Calculated properties

r2SCAN on r2SCAN+rVV10 geometries predicts that a surface Ir atom (bonded to 9 Ir, and to W of the adsorbate; 0.2 Å above the adsorbate-free surface's top heavy atom; one of 2 alike) beside the adsorbed product of the step WCl4* → WCl3* + Cl* (earlier: WCl5 dissociates at its bond to Cl) on clean Ir(111) (surface concentration Γ = 0.98 nm⁻²) (remark: the product may have lower forms) has a Bader charge of Ir (ground state) of -0.27 e and a Bader charge of Ir (with the core hole, counting its charge) of -0.40 e.